{"formula": "MgZr3Co3Ru", "sg": "Cm, #8", "xc": "MACE-MPA-0 (machine-learned potential)", "alloy formation enthalpy from the R-3m parent compounds MgZr3Ru4 and MgZr3Co4 [meV/atom]": 1.72}